Simulation summary

Compound; Space group; Case; Method; Remark; Result
4H-SiC; P63mc; vacancy of C next to a vacancy of C, on the hexagonal site of C and the quasi-cubic site of C, net spin 0 μB at charge +2 and 1 μB at charge +1; DFT-HSE06; -; "mass-weighted displacement ΔQ between the charge states (+2/+1) 1.51 amu^½ Å; largest displacement of an atom between the charge states (+2/+1) 0.18 Å"
Si (silicon); -; Nb_{i}, charge +1, spin 1, about C3v symmetry, nucleus: Si with 4 Si at 2.33 to 2.36 Å, 4.82 Å from the atom with the most spin, mean of 3 alike; PBEsol on HSE06 geometries; sensitive to the k-mesh; net spin on the atom (in its Voronoi cell) 0.024 electrons
loss of one Br atom from adsorbed Ti(NH)Br to the N/Ti-terminated TiN(100) surface, leaving Ti(NH)* and Br*; -; -; rev-vdW-DF2; -; "Ti-Br distance in the transition state (breaking bond) 4.28 Å; magnitude of the transition state's imaginary frequency (rigid slab) 3 cm-1; net Bader charge on the adsorbate in the transition state -0.51 e; zero-point correction to the forward barrier -0.02 eV"
reactant complex of the gas-phase oxidative addition Rh(C2H4)Cp + HCl → RhH(C2H4)CpCl; -; singlet; ωB97X-D3(BJ); -; "entropy at 298 K and 1 bar relative to the separated reactants -130.1 J/(mol K); total Hirshfeld charge on the first reactant's atoms -0.17 e"
α-quartz silicon dioxide; P3_221; Al_{Si}, charge +1, spin 1, about C2 symmetry, nucleus: O with 2 Si at 1.59 to 1.63 Å, 2.54 Å from the atom with the most spin, mean of 2 alike; DD-PBE0 on HSE06 geometries; HSE06, which gave the structure, may spread the hole too far; "isotropic ¹⁷O hyperfine coupling a -6.12 MHz; axial ¹⁷O hyperfine coupling b (A∥ = a + 2b) -4.53 MHz; quadrupole coupling eQVzz/h of ¹⁷O -5.21 MHz; net spin on the atom (in its Voronoi cell) 0.045 electrons"
elementary step SiH2N(C(CH3)(NCH3))(CH3)* → SiHN(C(CH3)(NCH3))(CH3)* + H* on NiSi(111) with mixed Ni/Si termination; -; -; harmonic transition-state theory on rev-vdW-DF2; "this method missed its lab check on barriers; the barrier may be too low, as DFT didn't follow the whole path"; "log10 of the forward rate constant in s⁻¹ (200 °C) 6.3; log10 of the forward rate constant in s⁻¹ (300 °C) 7.7; log10 of the forward rate constant in s⁻¹ (400 °C) 8.7"
amorphous Al2O3 surface bearing 7.2 OH groups per nm²; -; "bis(ethylcyclopentadienyl)ruthenium adsorbed on a full inhibitor layer of bis(dimethylamino)dimethylsilane (bound by SiMe2(NMe2)2 + H* → SiC4H12N* + C2H7N; 1.8 per nm²), 1.11 nm² cell"; transition-state theory on HSE06-D3(BJ)//r2SCAN+rVV10; "not checked against measurements; one patch of a glass that a learned potential made; the slab has a lower form; with estimated vibrations"; "Arrhenius activation energy of molecular desorption (250 °C) 0.65 eV; log10 of the rate constant of molecular desorption in s⁻¹ (150 °C) 10.4; log10 of the rate constant of molecular desorption in s⁻¹ (250 °C) 11.9; log10 of the rate constant of molecular desorption in s⁻¹ (350 °C) 12.9"
cubic SrTiO3; Pm-3m; Hf on Sr's site; HSE06 + a hydrogenic model with r2SCAN's band mass; "spin-orbit coupling matters here, and is left out; less sure for a partly filled d or f shell; the host's gap is unsure"; "transition level above valence band (+2/+1) 3.33 eV; transition level below conduction band (+2/+1) 0.00 eV; transition level above valence band (+1/0) 3.33 eV; transition level below conduction band (+1/0) 0.00 eV"
ZrO2; Pca21; interstitial Zn; DD-RSH-CAM; this charge state isn't settled; "distance from the Zn atom to its nearest neighbour, O (charge +2) 1.91 Å; distance from the Zn atom to its nearest neighbour, O (charge 0) 1.96 Å; distance from the Zn atom to its nearest neighbour, O (charge -1) 2.00 Å; distance from the Zn atom to its nearest neighbour, O (charge -2) 1.98 Å"
gas-phase reaction TaF5 + SiH4 → TaHF4 + SiH3F; -; -; PBE0-D3(BJ); not checked against measurements; "activation enthalpy at 298 K (one step, from separated reactants) 70.3 kJ/mol; activation entropy at 298 K and 1 bar (one step, from separated reactants) -134 J/(mol K)"
bixbyite indium(III) oxide; -; N_{O}–F_{O} center, charge 0; DFT-r2SCAN; -; "Bader charge of In (one atom 3.2 Å from the defect's centre) 1.94 e; Bader charge of In (one atom 3.3 Å from the defect's centre) 1.95 e; Bader charge of O (one atom 4.0 Å from the defect's centre) -1.28 e; Bader charge of O (one atom 4.3 Å from the defect's centre) -1.29 e"
Nb_Mo–H_ad complex in free-standing monolayer 2H-MoSe2; -; -; DFT-HSE06; "the same atoms are lower as another defect; a charge is only barely stable; such values missed their lab check"; "transition level above valence band (0/-1) 1.89 eV; transition level below conduction band (0/-1) 0.09 eV; transition level relative to the vacuum level (0/-1) -3.83 eV"
O vacancy near the interface of SiO2 on 4H-SiC, polar (0001)/(000-1) faces; -; 1.7 Å into the amorphous SiO2 from interface 2, the C face, (000-1), of 4H-SiC against SiO2, at a site bonded to 2 Si; DFT-HSE06; "one site in one model; one charge is only metastable; this method missed its lab check"; "transition level above valence band of 4H-SiC (-1/-2) 3.40 eV; transition level below conduction band of 4H-SiC (-1/-2) -0.26 eV; transition level above valence band of amorphous SiO2 (-1/-2) 5.68 eV; transition level below conduction band of amorphous SiO2 (-1/-2) 1.79 eV"
gaseous CH2OMe; -; name: methoxymethyl radical; binary-encounter-Bethe (BEB) theory on Hartree-Fock orbitals with an ωB97M-V threshold; not checked against measurements; "electron-impact ionization rate coefficient (Maxwellian electrons, kT = 2 eV) 2.6e-16 m³/s; electron-impact ionization rate coefficient (Maxwellian electrons, kT = 3 eV) 1.5e-15 m³/s; electron-impact ionization rate coefficient (Maxwellian electrons, kT = 5 eV) 8.3e-15 m³/s; electron-impact ionization rate coefficient (Maxwellian electrons, kT = 10 eV) 4.3e-14 m³/s"
Si0.5Ge0.5(100)-(2×1), with one F on each dimer atom; -; etch step (*Si)2(*SiF)GeF + F(g) → (*Si)(*SiF)GeF2 + *Si• (F• breaking the Ge-Si back bond, from the Ge side), at a site where one Ge atom starts bonded to F at 1.74, Si at 2.40, Si at 2.41, Si at 2.46 Å, 1.22 nm² cell; HSE06-D3(BJ)//r2SCAN+rVV10 with a ωB97M-V cluster correction; "not checked against measurements; its electronic state is in doubt; one random arrangement of the alloy"; reaction energy (from the separated reactants to the product) -2.73 eV
Os (osmium); P6_3/mmc; H_{i}, most stable site, H next to 6 Os; DFT-r2SCAN; rough, from a coarse k-mesh; relaxation volume 2.2 Å³
GaN (gallium(III) nitride); P6_3mc; substitutional Si on the Ga site at a mixed-type threading dislocation with b = a + c, Burgers vector 1/3⟨11-23⟩, line along [0001], glide plane (1-100), lowest core structure found, one defect per 10.4 Å of line; DFT-r2SCAN; -; "distance from Si to its nearest atom (in the bulk, charge +1) 1.78 Å; Löwdin charge of Si (in the bulk, charge +1) 1.46 e"
bare Mo(110) slab; -; O atom (bonded to C, and to 2 Mo of the surface) of intact adsorbed MeCHO, coverage 0.89 per nm²; r2SCAN ΔSCF on r2SCAN+rVV10 geometries; -; core-level O 1s binding energy (from the Fermi level, calibrated to one measured line) 531.20 eV
InGaZnO4 with an amorphous structure; -; "O atom (bonded to 5 Zn; 3.95 Å from the defect) at interstitial H (charge +1; as a hydroxyl; nearest metals Zn at 2.3 Å, Ga at 2.4 Å, Zn at 2.8 Å, In at 3.0 Å and Ga at 3.1 Å)"; LAK on r2SCAN geometries; "such values missed their lab check; a learned potential made the glass; the structure isn't a minimum in HSE06; includes a lasting rearrangement of the glass; the sign means little, as η is near 1"; quadrupole coupling C_Q of ¹⁷O 1.33 MHz
Mo(NH3)(OH)* decomposition to Mo(NH2)(OH)* + H* over Mo/N-terminated β-Mo2N(001); -; -; optB88-vdW//rev-vdW-DF2; "this method puts whole depositions too far uphill; the program warned about an electronic state"; reaction energy (each species adsorbed separately) -1.13 eV
cyclo[CCHCHCHCH] ligand loss from Ni(cyclo[CCHCHCHCH])(NO)* to give Ni(NO)* and cyclo[CCHCHCHCH]* on Al/Ni-terminated NiAl(110); -; -; harmonic transition-state theory on r2SCAN+rVV10//rev-vdW-DF2; "the same calculation in rev-vdW-DF2 missed its lab check on barriers; the barrier may be too low, as DFT didn't follow the whole path; DFT didn't follow the whole path"; "log10 of the forward rate constant in s⁻¹ (200 °C) -4.6; log10 of the forward rate constant in s⁻¹ (300 °C) -1.4; log10 of the forward rate constant in s⁻¹ (400 °C) 0.8; log10 of the backward rate constant in s⁻¹ (300 °C, per site at unit coverages) 4.9"
Cu(111) (clean surface); -; "reaction HfCp(NMe2)3 → C11H22HfN3* + H* (by C-H scission; HfCp(NMe2)3 = (cyclopentadienyl)tris(dimethylamido)hafnium) at a full inhibitor layer of 2,2,6,6-tetramethyl-3,5-heptanedione (enol) (bound by Hthd → C11H19O2* + ½ H2; 1.3 per nm²), less one molecule per cell,, 1.48 nm² cell"; optB88-vdW//r2SCAN+rVV10; "not checked against measurements; the inhibitors move aside, over an unknown barrier"; "transition-state energy (relative to the separated reactants) -0.81 eV; activation barrier (from the adsorbed state) 0.77 eV; shift of the transition-state energy by the inhibitor (inhibited less uninhibited surface, each at its best site) -0.27 eV"
hydroxylated (0001) surface of wurtzite ZnO with 5.6 bridging OH groups per nm²; -; "Si atom (in Cl3Si; bonded to 3 Cl, and to O of the surface) of reacted SiCl4 (split into Cl3Si (on O) and Cl (on Zn)), coverage 0.92 per nm²"; r2SCAN+rVV10; "the slab has an unscreened polarization field; other products may be lower"; "shortest bond length Si-Cl 2.03 Å; longest bond length Si-Cl 2.09 Å; bond length Si-O (to the surface) 1.57 Å; height above the adsorbate-free surface's top heavy atom 1.9 Å"
gas-phase dissociative ionization e⁻ + GeMe3Cl → GeMe2Cl⁺ + CH3 + 2 e⁻; -; -; ωB97M-V//ωB97X-D3(BJ); not checked against measurements; thermochemical threshold energy at 0 K 10.30 eV
the gas-phase ion-pair formation e⁻ + MoO2Br2 → MoOBr2⁺ + O⁻ + e⁻; -; -; PBE0-D3(BJ)//ωB97X-D3(BJ); not checked against measurements; thermochemical threshold energy at 0 K 13.42 eV
gas-phase reaction Ru(C2H5)Cp(CO)2 + Si(NH2)4 → Ru(NHSi(NH2)3)(C2H5)(CO)2 + CpH; -; "second reactant: a molecular model of an amino group; surface modeled: silicon nitride"; ωB97X-D3(BJ); -; "H-C distance (new bond in the second product) 1.11 Å; H-C Mayer bond order (new bond in the second product) 0.92"
amorphous In-Ga-Zn oxide (In:Ga:Zn = 2:1:3); -; "Zn atom (bonded to 4 O; to 5 O without the defect; 3.01 Å from the defect) at interstitial H (charge -1; as a hydroxyl; nearest metals Zn at 2.5 Å, Zn at 2.6 Å, In at 2.7 Å, In at 2.9 Å and Zn at 2.9 Å)"; DFT-r2SCAN; "such values missed their lab check; a learned potential made the glass; it may ionize in a larger cell; metals trap two of the electrons, and in HSE06 such forms are almost never as stable as charge +1"; "quadrupole coupling C_Q of ⁶⁷Zn -24.7 MHz; field-gradient asymmetry η 0.53"
Ga-substituted rutile TiO2 with interstitial hydrogen (16-f.u. supercell, 1 Ga_Ti, 1 H_i); -; lowest arrangement found, stress-free, space group P1, the ideal rutile cell's axes a ≤ b; PBEsol on r2SCAN+rVV10 geometries; "not checked against measurements; the rutile cell can't hold a distortion that may lower it"; "mean Born effective charge of O along a -2.93 e; mean Born effective charge of O along b -2.98 e; mean Born effective charge of O along c -3.60 e; mean Born effective charge of H along a 0.71 e; mean Born effective charge of H along b 0.62 e; mean Born effective charge of H along c 0.49 e"
monoclinic (P21/c) ZrO2 with La on 6.25% of the cation sites and compensating vacancies on 1.56% of the O sites; -; clamped to the polar phase's (001) plane at -3% biaxial strain, in its own lowest orientation, one quasi-random Zr30La2O63 cell; r2SCAN+rVV10; -; "mean Born effective charge of La 4.37 e; mean Born effective charge of Zr 5.30 e; mean Born effective charge of O -2.66 e"
hydrogen-covered silicon (001)-2×1 surface with a single gallium atom in the nearest like top-layer site without a bond to the reaction site; -; reaction H* + H* → H2(g) (recombinative desorption) at neighbouring atoms of two dimers in one row (Si-H and Si-H), no H on Ga, 2.36 nm² cell; r2SCAN+rVV10; not checked against measurements; "reaction energy (to the separated products) 2.30 eV; reaction energy (to the adsorbed products, before desorption) 2.26 eV; desorption energy of the gaseous product 0.04 eV"
reaction cyclo[C(CHC)CHCHCHCH]* → CHCHCHC(CH)CHC* on Ru(0001) precovered with 2.0 CN per nm²; -; 1.02 nm² cell; harmonic transition-state theory on r2SCAN+rVV10//rev-vdW-DF2; the same calculation in rev-vdW-DF2 missed its lab check on clean surfaces' barriers; "log10 of the forward rate constant in s⁻¹ (200 °C) 2.4; log10 of the forward rate constant in s⁻¹ (300 °C) 4.2; log10 of the forward rate constant in s⁻¹ (400 °C) 5.5; log10 of the backward rate constant in s⁻¹ (300 °C) 7.1"
Mo(NtBu)2(NMe2)2 adsorbed on hydroxylated anatase TiO2(001), with 4.7 terminal OH per nm²; -; coverage 0.39 per nm², intact; HSE06-D3//r2SCAN+rVV10; "not checked against measurements; the real surface's reconstruction is left out"; adsorption energy (negative if bound) -1.93 eV